First-principles data

| Crystal | Symmetry | System | experiment | Functional | Result |
|---|---|---|---|---|---|
| MgO2V | Fd-3m, No. 227 | - | - | r2SCAN+U | incompressibility 176 GPa |
| CoPdSb | P4/nmm, No. 129 | - | - | r²SCAN | magnetization M 0.0 μ_B/atom |
| As5In3O12 | I-43m, No. 217 | - | - | HSE | theoretical min. direct gap 3.84 eV; theoretical SOC-corrected band gap 3.84 eV |
| Sr3AuPO2 | Pmm2 | - | - | r²SCAN | average volume per atom 21 Å^3/atom |
| BeSiTh2 | Pmmm, No. 47 | - | - | r²SCAN | magnetization M 0.0 μ_B/atom |
| CCo3Zn | Pm-3m, No. 221 | - | - | GGA-PBEsol | max. atomic moment 0.35 μB; magnetic polarization J 0.24 T; magnitude of the spin polarisation of the Fermi-level density of states 63 %; E(lowest non-FM order) − E(FM) 9 meV per magnetic atom |
| Ag2MgSiS4 | I-42m | - | - | r²SCAN | theoretical band gap 2.0 eV |
| Cu2GeNiP4 | P21, No. 4 | - | - | r2SCAN+rVV10 | E_f -0.2 eV atom⁻¹ |
| CaLaMgO6Ta | P21, No. 4 | - | - | r²SCAN | ρ 6.46 g/cc; E_hull (compound itself excluded from the hull) -27 meV atom⁻¹; E_coh per atom 6.68 eV atom⁻¹ |
| NiO6SbSc2 | I212121, No. 24 | - | - | r2SCAN+U+rVV10 | magnetization M 0.0 μ_B/atom |
| Al2BiO5 | P4/mmm, No. 123 | - | - | r2SCAN+rVV10 | average volume per atom 13 Å^3/atom |
| CuGeLiSe4Sr | I-4, No. 82 | - | - | r2SCAN+rVV10 | average volume per atom 23 Å^3/atom |
| TmWO3(PO4) | P21 | - | - | r2SCAN+rVV10 | ρ 6.53 g/cc; E_hull (compound itself excluded from the hull) 72 meV atom⁻¹ |
| BeCsS3V | Cmcm, No. 63 | - | - | r²SCAN | magnetization M 0.0 μ_B/atom |
| SnSe | R-3m | - | SnSe (Pnma): formation enthalpy = -21.5 kcal/mol (298 K) | r2SCAN+rVV10 | E_f -0.4 eV atom⁻¹ |
| NaBaAsO4 | P3m1 | (0001) surface | - | r²SCAN | surface energy per unit area 0.6 J/m2 |
| CrRu2 | Cmcm | - | - | r²SCAN | ρ 10.61 g/cc; E_hull (compound itself excluded from the hull) 117 meV atom⁻¹; E_coh per atom 5.24 eV atom⁻¹; D(E_F) 1.00 per eV per atom |
| Co3Ti | I4/mmm, No. 139 | double counting: fixed, bands: r2scan, kelvin: 600 | - | r2SCAN+DMFT at 600 K with a fixed double counting | magnetic-ion PDOS normalized to the total DOS at the poorer DMFT gap edge (0 when the gap is absent or determined by a wide band) 0.00 % |
| Ca2CuTeO6 | P21/c | - | - | r²SCAN | max. atomic moment 0.69 μB; magnetic polarization J 0.00 T; E(lowest non-FM order) − E(FM) -4 meV per magnetic atom |
| FeNi7 | P-6m2, No. 187 | (20-21) surface plane | - | r²SCAN | surface energy per unit area 2.3 J/m2 |
| Cu2Mn3 | I4/mmm, No. 139 | (102) surface plane | - | r²SCAN | work function 3.9 eV |
| ScMnB3C | Pbam | double counting: fixed, bands: r2scan, kelvin: 600 | - | r2SCAN+DMFT at 600 K with a fixed double counting | magnetic-ion PDOS normalized to the total DOS at the poorer DMFT gap edge (0 when the gap is absent or determined by a wide band) 0.00 % |
| BScW4 | P4/nmm, No. 129 | - | - | r²SCAN | magnetization M 0.0 μ_B/atom |
| CuNiPd2 | Fm-3m, No. 225 | j: 0.3, double counting: fixed, bands: pbesol, kelvin: 600 | - | PBEsol+DMFT at 600 K with J = 0.3 eV and a fixed double counting | magnetic-ion PDOS normalized to the total DOS at the poorer DMFT gap edge (0 when the gap is absent or determined by a wide band) 0.00 % |
| S3SbSc | R-3, No. 148 | - | - | r2SCAN+rVV10 | ρ 3.75 g/cc; E_coh per atom 4.42 eV atom⁻¹ |
| AgTaS3 | P31 | - | - | HSE06 with spin-orbit coupling | offset of the smallest direct gap above the band gap from the HSE06 hybrid functional with spin-orbit interaction 0.21 eV |
| BiLaO2 | P-1, No. 2 | - | - | r2SCAN+rVV10 | E_f -2.5 eV atom⁻¹ |
| CuRuS3 | R-3c | - | - | r2SCAN+rVV10 | ρ 5.44 g/cc; E_coh per atom 4.29 eV atom⁻¹ |
| MoNi4P | C2/m, No. 12 | - | - | r²SCAN | max. atomic moment 0.64 μB; magnetic polarization J 0.00 T; magnitude of the spin polarisation of the Fermi-level density of states 0.00 %; E(lowest non-FM order) − E(FM) -14 meV per magnetic atom |
| Fe2Li2NiO5 | C2/c, No. 15 | - | - | r2SCAN+U | magnetization M 0.0 μ_B/atom |
| K2LiO9Sb3 | Pnn2, No. 34 | - | - | HSE | theoretical min. direct gap 4.14 eV; ρ 4.63 g/cc |
| Fr3(TeO3)I | P3 | - | - | r2SCANh | E_f -1.5 eV atom⁻¹ |